Simulation summary

PET-OMat-S+D3(BJ) (machine-learned potential) gives WSSe (P-3m1) (P-3m1 order with 0% unlike pairs) an energy per atom referenced to the P-6m2 atomic arrangement of 0.592 meV per atom.
MACE-MPA-0 (machine-learned potential) gives orthorhombic ordered Ta0.5Nb0.5C (Pmm2) an energy per atom referenced to the P-6m2 atomic arrangement of -13.26 meV per atom.
DFT-PBEsol predicts that trigonal AlMnVC (P3m1) (P3m1 order with 17% unlike pairs) (remark: doubtful: it includes the strain energy of another functional's geometry) has an energy per atom referenced to the P-6m2 atomic arrangement of -7.253 meV per atom.
DFT (LDA) predicts that orthorhombic CuNi (Pmma) (remark: doubtful: it includes the strain energy of another functional's geometry) has an energy per atom referenced to the P-6m2 atomic arrangement of 29.41 meV per atom.